First-principles data

Fr2TlAlF6 (space group Fm-3m), (110) surface, 9.6 Å film
functional: HISS
valence band maximum below the vacuum level: 7.75 eV

Y$_{3}$Au$_{4}$Si$_{4}$ (space group Immm)
functional: DFT-LDA
remark: doubtful: it includes the strain energy of another functional's geometry
formation enthalpy: -0.81 eV/atom

In$_{4}$Al$_{2}$P$_{5}$As (space group Cm)
functional: AM05
calculated max. energy gap near E$_{F}$: 1.126 eV
calculated E$_{gap}$ (HOMO-LUMO): 1.126 eV

Sc$_{2}$In$_{3}$Ga$_{3}$N$_{8}$ (space group Cm), neutral Ga monovacancy (V$_\text{Ga}$) (site 3 of 3), 32 atoms per supercell
functional: HSE06 hybrid DFT
remark: doubtful: the cell, or its vacuum, may be too small for this result
calculated max. energy gap near E$_{F}$: 1.282 eV
calculated E$_{gap}$ (HOMO-LUMO): 1.282 eV
net spin magnetisation per cell: 1 μB
highest spin magnetic moment among all atomic sites: 0.647 μB

BaPt4Si4, (100) film, about 13 Å thick (on the ordered crystal's own axes)
functional: mBEEF
vacuum work function: 4.38 eV

Mg2PdNi (space group P4/mmm), Al substituting for Mg, 1 in 16
functional: WC
mean density of states in a window of roughly ±0.4 eV centred on E$_{F}$: 0.399 states/eV per atom

TlCuHfS$_{3}$ (space group Cmcm), (110) surface, t$_{film}$ = 3.5 Å
functional: GGA-PBEsol
calculated E$_{gap}$: 0.16 eV

InSnO2 (space group C2/m)
functional: HSE06 hybrid DFT
cell volume per atom: 15.7 Å3/atom

wolframite-type InVO4 (space group P2/c), (001) surface, 7.4 Å film
functional: HSE06 hybrid DFT
calculated E$_{gap}$: 3.06 eV

HoNi2Ge2 (space group I4/mmm, no. 139), (100) surface, 4.0-Å-thick slab
functional: PBEsol+SOC
remark: not the ground state
E$_{surf}$: 1.48 J m⁻²

Sb4SSeTe4 (space group R3m), O substituting for S, 1 in 4
functional: HSE06+D3(BJ)
calculated max. energy gap near E$_{F}$: 0.280 eV
calculated E$_{gap}$ (HOMO-LUMO): 0.280 eV

U$_{2}$RuC$_{2}$ (space group I4/mmm), (001) surface, t$_{film}$ = 18.5 Å
functional: GGA-PBEsol
mean density of states in a window of roughly ±0.2 eV centred on E$_{F}$: 1.470 states/eV per atom
spin polarization P close to the Fermi level: 38.24 %
highest spin magnetic moment among all atomic sites: 0.825 μB

PtPd$_{3}$Te$_{8}$ (space group C2/m)
functional: GGA-PBEsol
mean density of states in a window of roughly ±0.4 eV centred on E$_{F}$: 0.445 states/eV per atom

Ti$_{8}$C$_{5}$ (space group R$\bar{3}$m), Ga substituting for Ti (Ga$_\text{Ti}$) (3-fold site), 1/16 substitution
functional: BEEF-vdW
remark: doubtful: it includes the strain energy of another functional's geometry
substitution energy: 1.73 eV

Y$_{12}$Ni$_{6}$Sn (space group Im$\bar{3}$)
functional: r2SCAN+rVV10
mean density of states in a window of roughly ±0.4 eV centred on E$_{F}$: 0.782 states/eV per atom

IrF3 (space group R-3c), (11-20) surface, 12.4 Å film
functional: r2SCAN+SOC
valence band maximum below the vacuum level: 6.60 eV